DFT results

1. NF3 adsorbed on Si0.5Ge0.5(100)-(2×1), with one H on each dimer atom, coverage 0.82 per nm², intact: rev-vdW-DF2//r²SCAN+rVV10 (remark: not checked against measurements; one random arrangement of the alloy; at best metastable, as a reacted form is lower in r2SCAN+rVV10) adsorption energy, defined as E(adsorbate/surface) − E(surface) − E(free adsorbate) -0.14 eV
2. H-capped Si(111) surface, one H per top-layer Si atom, reaction Si-H* + MoO2Cl2 → Si-MoO2Cl* + HCl (ligand exchange on a hydrogen-ended surface), slab model with a 1.15 nm² lateral cell: RPBE//r²SCAN+rVV10 (remark: not checked against measurements) binding energy before reaction (negative if bound) 0.23 eV, energy change on going from the separated reactants to the separated products 1.06 eV, pre-desorption reaction energy, from separated reactants to adsorbed products 1.10 eV, E_des of the gaseous product -0.03 eV
3. CH2(ads) → CH(ads) + H(ads) on the Mo(321) surface: optB88-vdW//rev-vdW-DF2 (remark: not checked against measurements) reaction energy with each species adsorbed separately -0.67 eV
4. gas-phase reaction SiH3Br → SiH2 + HBr: RPBE//ωB97M-V (remark: the same calculation in ωB97M-V missed its lab check on main-group barriers; the saddle lies below the separated products) ΔH‡(298 K), single step 259.3 kJ mol⁻¹
5. HCl + GeCl3(OGeH3) → GeCl4 + GeH3(OH) (in water), non-ionized species at 1 mol·L⁻¹ in pure water, solvent not modeled explicitly: DLPNO-CCSD(T)/CBS//B3LYP-D4 plus ωB97M-V/SMD solvation (remark: checked against only a few measurements) reaction Gibbs energy ΔrG at 25 °C -9.9 kJ mol⁻¹
6. perovskite-type SrTiO3 in which lanthanum replaces 1 of the strontium atoms and aluminum replaces 1 of the titanium atoms in 4 formula units, lowest arrangement found, (110) film at -2% biaxial strain, space group Pm, pseudocubic axes a ≤ b: PBEsol (remark: the same calculation in r2SCAN+rVV10 missed its lab check; for one orientation of the dopants; the cell is polar, so this may be a frozen ferroelectric's response; its symmetry isn't settled; r2SCAN+rVV10 missed a lab check of how strain shifts anatase's soft mode; omits the quantum motion that keeps real SrTiO3 non-polar) frequency of the soft mode polarized along a 21 cm-1, soft-mode wavenumber along b 21 cm-1, soft-mode wavenumber along c 169 cm-1, ratio of the soft-mode dielectric strength to the ionic permittivity along a 0.10, relative contribution of the soft mode to the lattice dielectric constant along b 0.10, proportion of the ionic dielectric response along c arising from the soft phonon 0.33
7. amorphous Si4O5N2, one triplet O2 molecule: transition-state theory on r²SCAN on r²SCAN+rVV10 geometries (remark: not checked against measurements; a learned potential made the glass; the search can miss sites where the gas takes an electron or reacts; uncertain by an order of magnitude or more; a real film may be far more permeable) lg P at 25 °C (permeability P in mol/(m·s·Pa), dilute permeant, median over 5 cells) -41.5, lg P at 200 °C (permeability P in mol/(m·s·Pa), dilute permeant, median over 5 cells) -31.8, lg P at 400 °C (permeability P in mol/(m·s·Pa), dilute permeant, median over 5 cells) -26.8, lg P at 900 °C (permeability P in mol/(m·s·Pa), dilute permeant, median over 5 cells) -21.7
8. gaseous Ru(chd)(CO)2, name: dicarbonyl(1,3-cyclohexadiene)ruthenium: binary-encounter-Bethe (BEB) theory on Hartree-Fock orbitals with an ωB97M-V threshold (remark: not checked against measurements; Hartree-Fock's electronic state may differ from DFT's) electron-impact total ionization cross section (TICS) at 50 eV 22.1 Å², electron-impact total ionization cross section (TICS) at 70 eV 23.8 Å², electron-impact total ionization cross section (TICS) at 100 eV 23.6 Å², electron-impact total ionization cross section (TICS) at 200 eV 19.3 Å², electron-impact total ionization cross section (TICS) at 500 eV 11.6 Å², electron-impact total ionization cross section (TICS) at 1000 eV 7.13 Å²
9. gas-phase reaction Nb(iBu)F4 → NbF4 + iBu: PBE0-D3(BJ) length of the Nb-C bond to the dissociating ligand before dissociation 2.129 Å, total Wiberg-Mayer bond index to the leaving ligand 0.92, inverse compliance constant of the breaking bond 203 N/m, Σq_Bader over the atoms of the leaving ligand, reactant state -0.26 e, unrelaxed electronic dissociation energy 309 kJ mol⁻¹
10. MoS2/Ga2S3 heterobilayer with polar α-In2Se3-type Ga2S3, 30°-twisted 2×2-on-√3×√3 heterostructure, misfit strain in the polar layer, its tetrahedral side in contact, its dipole directed toward MoS2: optB86b-vdW (remark: not checked against measurements) valence-band offset ΔEv (MoS2 minus polar layer) -0.381 eV, energy of the highest MoS2 valence state with respect to the vacuum underneath the polar layer -7.375 eV, CBO (MoS2 CBM minus polar-layer CBM) -0.341 eV, MoS2 CBM referenced to the vacuum level on the polar-layer side -5.656 eV
11. gas-phase reaction SiCl3OC(CH3)(CHC(CH3)(O)) → CH3C(O)CHCCH2 + SiCl3OH: optB88-vdW//PBE0-D3(BJ) (remark: not checked against measurements) reaction enthalpy at 298 K 127.3 kJ mol⁻¹
12. amorphous Ta3N5 with one added Cu atom, energetically preferred site of each cell, arithmetic mean over cells: DD-PBE0 on r²SCAN geometries (remark: not checked against measurements; a learned potential made the glass) transition level ε(2+/+) measured from the VBM 0.63 eV
13. zinc blende ZnO with Mg on 16.7% of the cation sites, stress-free, one quasi-random Zn40Mg8O48 cell: r²SCAN+rVV10 mean Bader net atomic charge on zinc 1.27 e, mean Bader net atomic charge on magnesium 1.73 e, mean Bader net atomic charge on oxygen -1.35 e
14. the gas-phase dissociative electron attachment e⁻ + SeOF → SeO⁻ + F: B2GP-PLYP-D3(BJ)//ωB97X-D3(BJ) (remark: not checked against measurements) reaction threshold energy from thermochemistry at 0 K 1.98 eV
15. wurtzite Ga0.75Sc0.25N with 8.33% Gd on the cation sublattice, unstressed, one Ga32Sc12Gd4N48 SQS, uniform polarity inversion across the flat-layer hexagonal state: r²SCAN+rVV10 Ps along c (ΔP/2) 113.3 μC cm⁻², mean anion shift relative to the cation sublattice 1.174 Å, effective charge of an anion over its travel -3.01 e
16. bare Co(0001), F atom (bonded to 3 Co of the surface) of the adsorbed product of the step MoF6 → MoF5* + F*, coverage 1.19 per nm²: r²SCAN+rVV10 (remark: the product may have lower forms) closest F–Co contact distance to the surface 2.00 Å, maximum F–Co bond distance to the substrate 2.03 Å, height h above the top non-H atom of the adsorbate-free slab 1.5 Å